First-principles data

## rhombohedral LiBe₂BO₃F₂ in R32
HSE06@PBE results
calculated smallest direct gap: 8.075 eV

## trigonal ordered Cd₀.₅Zn₀.₅S in P3m1
DFT-PBEsol results
volume: 22 Å³ per atom